formula  symmetry  case  method  remark  surface energy [J/m2]
(101)-oriented orthorhombic VSi2 surface  Ccce  -  r2SCAN  -  2.15
(210)-oriented orthorhombic Sn5TeS4 surface  Pnma  -  r2SCAN  -  0.22
(013)-oriented orthorhombic Mo6B5 surface  Amm2  -  PBEsol  -  3.27
(001)-oriented monoclinic LiCdBSe3 surface  Cc  -  r2SCAN+rVV10  -  0.33
(20-1)-oriented monoclinic InAl4N5 surface  P21  -  r2SCAN+rVV10  -  2.35
HfZrRh2Sb2  P-4m2  (111) surface  r2SCAN  may be polar  1.89
(10-2)-oriented monoclinic Sc4Co2Cd2In3 surface  P2/m  -  r2SCAN  -  1.16
(101)-oriented tetragonal CuAl3Sb2Te2 surface  P-4m2  -  r2SCAN  may be polar  0.58
(001)-oriented tetragonal DySF surface  P4/nmm  -  r2SCAN+rVV10  -  0.72
(11-23)-oriented rhombohedral Li2Ca2Cu3Zn12 surface  R-3m  -  r2SCAN  -  1.11
(023)-oriented monoclinic Sc2GeO5 surface  C2/c  -  r2SCAN  -  1.17
(010)-oriented orthorhombic BPH4 surface  P212121  -  r2SCAN+rVV10  -  0.09
(211)-oriented monoclinic SrCu2Sn2Te4 surface  Cm  -  r2SCAN+rVV10  -  0.43
TlGaAlI3  P21/m  (001) surface  r2SCAN+rVV10  -  0.23
(101)-oriented tetragonal AgCdAuGeTe4 surface  I-4  -  r2SCAN  -  0.26
(101)-oriented monoclinic Ag2Ge2Sb2Se5S surface  Pc  -  r2SCAN  -  0.26
(001)-oriented orthorhombic Cs4GaAlBi4 surface  Pnma  -  r2SCAN  perhaps lowered by a distortion  0.27
dolerophanite (Cu2O(SO4))  -  (10-1) slab  r2SCAN  -  0.29
(21-31)-oriented rhombohedral Sr3PbO4 surface  R3m  -  r2SCAN  -  0.61
ZnBe2Te3  Cmc21  (310) surface  r2SCAN  -  0.35
(001)-oriented triclinic (NH4)2K10LiZn6RhF28 surface  P1  -  r2SCAN+rVV10  -  0.33
(10-10)-oriented hexagonal Ta3NbN4 surface  P-6m2  -  r2SCAN  -  2.92
(210)-oriented orthorhombic RbBaSb surface  Pnma  -  r2SCAN  -  0.32
(110)-oriented orthorhombic Cu2B2Se3S surface  Pmn21  -  r2SCAN  -  0.26